Calculated properties

With B3LYP-D4/C-PCM with 12 explicit outer waters, we obtain for the aqueous [Ni(NH3)(H2O)5]³⁺ ion (octahedral, doublet) a mean Ni–N(ammine) distance of 1.904 Å, an average nickel–water bond length of 2.001 Å, a number of hydrogen bonds accepted from the solute by outer-shell water molecules of 12 and a number of solute–outer water hydrogen bonds with the solute as acceptor of 1.